| Compound | Symmetry | Case | Method | Remark | Defect formation energy [eV] |
|---|---|---|---|---|---|
| Cs2ClBr | P4/mmm | neutral Cs vacancy, 32-atom cell, from the pure elements | LDA | doubtful: it includes the strain energy of another functional's geometry | 4.84 |
| InScZnO₄ | R3m | neutral In-on-Zn antisite defect (InZn), 49-atom cell, from the pure elements | LDA | doubtful: it includes the strain energy of another functional's geometry | 0.47 |